Simulation summary

Within r2SCAN, Ca3Al3TaSi2O14 in P321 is found to have a maximum phonon frequency of 1055 cm⁻¹, a highest zone-center longitudinal optical phonon frequency of 1054 cm⁻¹, an arithmetic mean of the phonon frequencies of 443 cm⁻¹, an equivalent Debye temperature for the first phonon frequency moment of 850 K, a width of the widest forbidden frequency range between phonon bands of 26 cm⁻¹ and a ZPE of 82.4 meV per atom.

InAlN2 in I-42d was studied in r2SCAN, where its maximum phonon frequency equals 795 cm⁻¹, its highest zone-center longitudinal optical phonon frequency equals 795 cm⁻¹, its arithmetic mean of the phonon frequencies equals 430 cm⁻¹, its equivalent Debye temperature for the first phonon frequency moment equals 825 K, its width of the widest forbidden frequency range between phonon bands equals 38 cm⁻¹ and its ZPE equals 80.0 meV per atom.

TiSi (titanium monosilicide) in Cmcm, #63 was studied in r2SCAN, where its maximum phonon frequency equals 475 cm⁻¹, its arithmetic mean of the phonon frequencies equals 296 cm⁻¹, its equivalent Debye temperature for the first phonon frequency moment equals 568 K, its width of the widest forbidden frequency range between phonon bands equals 25 cm⁻¹, its ZPE equals 55.1 meV per atom and its cV(298 K) equals 0.549 J/g·K.

La2MgS4 in Pnma was studied in r²SCAN+rVV10, where its maximum phonon frequency equals 412 cm⁻¹, its highest zone-center longitudinal optical phonon frequency equals 412 cm⁻¹, its arithmetic mean of the phonon frequencies equals 188 cm⁻¹, its equivalent Debye temperature for the first phonon frequency moment equals 360 K, its width of the widest forbidden frequency range between phonon bands equals 18 cm⁻¹ and its ZPE equals 34.9 meV per atom.

SnLaSbO6 in P312, #149 was studied in r2SCAN, where its maximum phonon frequency equals 683 cm⁻¹, its highest zone-center longitudinal optical phonon frequency equals 682 cm⁻¹, its arithmetic mean of the phonon frequencies equals 358 cm⁻¹, its equivalent Debye temperature for the first phonon frequency moment equals 688 K, its width of the widest forbidden frequency range between phonon bands equals 64 cm⁻¹ and its ZPE equals 66.7 meV per atom.

Tb2Ti2O7 in Fd-3m was studied in r2SCAN, where its maximum phonon frequency equals 807 cm⁻¹, its arithmetic mean of the phonon frequencies equals 339 cm⁻¹, its equivalent Debye temperature for the first phonon frequency moment equals 650 K, its width of the widest forbidden frequency range between phonon bands equals 88 cm⁻¹, its ZPE equals 63.0 meV per atom and its cV(298 K) equals 0.407 J/g·K.

MnC12N4H8Se2Cl2 in P-1, #2 was studied in r²SCAN+rVV10, where its maximum phonon frequency equals 3212 cm⁻¹, its arithmetic mean of the phonon frequencies equals 928 cm⁻¹, its equivalent Debye temperature for the first phonon frequency moment equals 1781 K, its width of the widest forbidden frequency range between phonon bands equals 1524 cm⁻¹, its ZPE equals 172.7 meV per atom and its cV(298 K) equals 0.673 J/g·K.

LiGaBr4 in P21/c was studied in r²SCAN+rVV10, where its maximum phonon frequency equals 314 cm⁻¹, its highest zone-center longitudinal optical phonon frequency equals 313 cm⁻¹, its arithmetic mean of the phonon frequencies equals 137 cm⁻¹, its equivalent Debye temperature for the first phonon frequency moment equals 263 K, its width of the widest forbidden frequency range between phonon bands equals 36 cm⁻¹ and its ZPE equals 25.5 meV per atom.

Within r²SCAN+rVV10, Hg5TeS4 in P3m1 (remark: may be too low, without LO-TO splitting) is found to have a maximum phonon frequency of 284 cm⁻¹.

NbLa6O12 in R-3, #148 was studied in r2SCAN (remark: may be too low, without LO-TO splitting), where its maximum phonon frequency equals 676 cm⁻¹.

Within r2SCAN, ZnS (zinc monosulfide) in P3m1, #156 is found to have a maximum phonon frequency of 343 cm⁻¹, a highest zone-center longitudinal optical phonon frequency of 343 cm⁻¹, an arithmetic mean of the phonon frequencies of 214 cm⁻¹, an equivalent Debye temperature for the first phonon frequency moment of 410 K, a width of the widest forbidden frequency range between phonon bands of 65 cm⁻¹ and a ZPE of 39.8 meV per atom. When ZnS (phase not stated) is measured, the Debye temperature is 315 K. When ZnS (zincblende, F-43m) is measured, the zone-centre LO phonon is 352 cm⁻¹ (298 K).

ordered Ge0.5Si0.5 in Pmma, #51 was studied in r2SCAN, where its maximum phonon frequency equals 486 cm⁻¹, its arithmetic mean of the phonon frequencies equals 263 cm⁻¹, its equivalent Debye temperature for the first phonon frequency moment equals 505 K, its width of the widest forbidden frequency range between phonon bands equals 15 cm⁻¹, its ZPE equals 48.9 meV per atom and its cV(298 K) equals 0.425 J/g·K.